Q: What does DFT-LDA give for a neutral C vacancy in AgC2KMo2 in P-6m2, no. 187 (24-atom cell, from the pure elements) (remark: doubtful: it includes the strain energy of another functional's geometry)?
A: The formation energy is 1.02 eV.

Task: estimate the DFT (PBE) result for the (11-20) surface plane of ordered CdS0.5Se0.5 in R-3m, no. 166 (6.0 Å film).
Answer: work function 5.03 eV